Calculated properties

| formula | space group | method | result |
|---|---|---|---|
| tetragonal Sr3Ru2O7 | I4/mmm | PBE | D(E) averaged from about 0.4 eV below to about 0.4 eV above EF 0.397 states/eV per atom; spin polarization around the Fermi energy -27.06 %; maximum site-projected spin moment 1.362 μ_B |
| monoclinic Cu7GeO8 | Cm | LDA | D(E) averaged from about 0.4 eV below to about 0.4 eV above EF 0.566 states/eV per atom |